Zr6CuPb2 (space group P-62m), (11-21) surface by r²SCAN → specific surface energy 1.54 J/m^2
ordered Mg0.25Zn0.75O (space group Cm) by r²SCAN → density 5.00 g/cc, decomposition energy (negative if stable) 25 meV/atom, atomisation energy per atom 4.13 eV/atom
LaCu2Sb2 (space group P4/nmm) by r2SCAN+rVV10 → G-modulus 28 GPa, Young modulus 75 GPa
InSe3 (space group P1) by r2SCAN+rVV10 → κ-weighted median phonon MFP (r2SCAN, BTE, 300 K) 14.4 nm, Γ_4ph/Γ_total of heat-carrying phonons at 300 K (r2SCAN, BTE) 11.4 %
TiCuSn(11-20) (space group P6_3mc) by r2SCAN+rVV10 → workfunction 4.48 eV
rhombohedral neodymium oxyfluoride by rev-vdW-DF2 (remark: 4f moments left out) → total magnetic moment per atom 0.00 μ_B/atom
La4Bi3 (space group I-43d) by r2SCAN+rVV10 → max. atomic moment 0.29 μ_B, spontaneous magnetization 0.13 T, Fermi-level spin polarization magnitude 13 %, magnetic energy difference ΔE = E_other − EFM (lowest-energy other order) 12 meV per magnetic atom
Nd11Au4In9(010) (space group Cmmm) by r²SCAN → specific surface energy 1.09 J/m^2
Li5Mg2Ag5 (space group C2/m) by r2SCAN, intrinsic part, bands filled at 300 K → σSH (r2SCAN) 77 ħ/e S/cm
PtTeO4 (space group P4_2/m) by r²SCAN → G-modulus 11 GPa, Young modulus 30 GPa
CaV4O6 (space group Cmcm) by r²SCAN → V/N 10.3 Å³ per atom
bcc tungsten by the bands' velocities (r2SCAN, with PBEsol's spin-orbit correction) → Drude plasma frequency from r2SCAN, SOC-corrected where applicable 6.77 eV
Zn2Ge3O8 (space group P4_332) by HSE → total magnetic moment per atom 0.00 μ_B/atom
AgCu2SbSe4 (space group I-42m) by r²SCAN → bulk modulus B0 59 GPa
PtIn6Ge2O9 (space group Fm-3m) by the Bethe-Salpeter equation for an X-ray absorption spectrum (on r2SCAN's bands) (remark: at one of O's 2 sites) → O K-edge XANES first-peak cross section (BSE) 2.25 Mb
zinc telluride(100) (space group F-43m) by r²SCAN → specific surface energy 0.45 J/m^2 [measured: ZnTe (F-43m): surface energy 0.56 J/m² ((110) face, fracture energy, fracture experiments)]
Zr6FeGa2 (space group P-62m) by GGA-PBEsol → total magnetic moment per atom 0.00 μ_B/atom
Zn2TeSe (space group P-4m2) by a thermal average over PBEsol's bands (fitted to HSE06's, with spin-orbit coupling) → electron conductivity mass m*c from the HSE06 band structure 0.150 m0
Mg2TiN2 (space group P-3m1) by r²SCAN → clean-limit London penetration depth (r2SCAN, with any spin-orbit correction) 55 nm, intrinsic coherence length ξ0 (r²SCAN, SOC-corrected where applicable) 1676 nm, r2SCAN λ⟨ω²⟩ with spin-orbit correction where applied 805 meV², logarithmic average phonon frequency ω_log in r2SCAN, including any spin-orbit correction 38.4 meV
ordered Hf0.25Ti0.75N(010) (space group Cmmm) by r²SCAN → specific surface energy 1.53 J/m^2
Pb4SnTe5 (space group R-3m) by r2SCAN+rVV10 → total magnetic moment per atom 0.00 μ_B/atom
ordered Sc1.5Al0.5N (space group P6_3/mmc) by linear response in r2SCAN → λep 0.48
β-copper pyrovanadate (space group C2/c) by Boltzmann equation in r2SCAN+U (remark: without scattering by spins) → κ_lat anisotropy (most conductive over least conductive direction) at T = 300 K calculated with r2SCAN+U 1.82, smallest principal value of the r2SCAN+U lattice thermal conductivity tensor at 300 K 1.28 W m⁻¹ K⁻¹, Tr(κph)/3 at 300 K from the phonon Boltzmann equation at the r2SCAN+U level 1.83 W m⁻¹ K⁻¹
SrHfSiO5 (space group C2/c) by HSE → computed VBM–CBM gap 6.52 eV